Computed values

| Crystal | Symmetry | Theory | Result |
|---|---|---|---|
| CuLa5Mg4 | No. 123 | r2SCAN meta-GGA | net spin moment 0.03 Bohr magnetons per atom |
| BaPdSn2Zn | No. 129 | r2SCAN meta-GGA | formation energy per atom -0.62 eV/atom |
| H6HfRb2 | No. 40 | HSE06 hybrid DFT | theoretical energy band gap 4.05 eV |
| AlLa3Se2 | No. 71 | r2SCAN+rVV10 | theoretical energy band gap 0.00 eV |
| Mg31NiO32 | No. 221 | r2SCAN+U | Pugh ratio (K/G) 1.25; longitudinal sound velocity 9.69 km s⁻¹; transverse elastic wave velocity v_t 6.03 km s⁻¹; Debye-averaged speed of sound 6.64 km s⁻¹; Debye temp. 941 K; glass limit of κ_lat 2.7 W/mK |
| MoPdPt6 | No. 123 | r2SCAN meta-GGA | imaginary part of the interband dielectric function at 0.5 eV 119; imaginary part of the interband dielectric function at 0.75 eV 84; imaginary part of the interband dielectric function at 1 eV 82; imaginary part of the interband dielectric function at 1.25 eV 108; imaginary part of the interband dielectric function at 1.5 eV 65; imaginary part of the interband dielectric function at 2 eV 35 |
| CrO7P2 | No. 2 | r2SCAN+U | separation of the two highest valence bands in the VBM spin channel 0.00 eV |
| Cl8H2NaRu | No. 12 | r2SCAN+rVV10 | nearest-neighbour bond length d(H–Cl) 1.30 angstrom; nearest-neighbour bond length d(Ru–Cl) 2.30 angstrom; nearest-neighbour bond length d(Na–Cl) 2.75 angstrom |
| PbYbZn | No. 186 | r2SCAN meta-GGA | ρλ figure of merit along the worst transport axis 86.9 ×10⁻¹⁶ Ω m² |
| AgSn3Sr2 | No. 69 | r2SCAN meta-GGA | mean atomic volume 31.0 A^3/atom |
| AlBaMg3 | No. 11 | r2SCAN meta-GGA | imaginary part of the interband dielectric function at 0.5 eV 60; imaginary part of the interband dielectric function at 0.75 eV 44; imaginary part of the interband dielectric function at 1 eV 33; imaginary part of the interband dielectric function at 1.25 eV 28; imaginary part of the interband dielectric function at 1.5 eV 28; imaginary part of the interband dielectric function at 2 eV 25 |
| PdSc3Zn8 | No. 160 | r2SCAN meta-GGA | formation energy per atom -0.42 eV/atom |
| ordered YCu2In0.5Ga1.5 | No. 115 | r2SCAN meta-GGA | bulk modulus B 100 GPa |
| Sc3AsO7 | C2221 | r2SCAN meta-GGA | convex hull distance ΔE_hull 18 meV/atom; cohesion energy 6.25 eV/atom; volumetric mass density 4.57 g cm⁻³ |
| Sr2InBiAs | P21/m | HSE06 hybrid DFT | theoretical band gap with SOC 0.00 eV |
| AgBSe2 | Cm | r2SCAN with spin–orbit coupling | r2SCAN gap with SOC 1.26 eV |